Compound & Space group & System & Functional & Remark & γ_surf [J/m2] \\
\hline
MoNi2 & P6/mmm, #191 & (10-11)-oriented surface, t_film = 10.2 Å & HSE06 & doubtful: it includes the strain energy of another functional's geometry & 2.65 \\